DFT results

At the PET-OMat-S (machine-learned potential) level, TaRuCoIn in P4mm shows a cell volume per atom of 15.7 Å^3/atom.